HISS predicts that the point defect W_Hf in polar orthorhombic HfO2 (Pca21) (spin magnetic moments of 1 and 2 μB in charge states +1 and 0, respectively) (remark: such values missed their lab check) has an emission width at 0 K (electron capture at charge +1) of 0.58 eV and an emission width at 0 K (hole capture at charge 0) of 0.56 eV.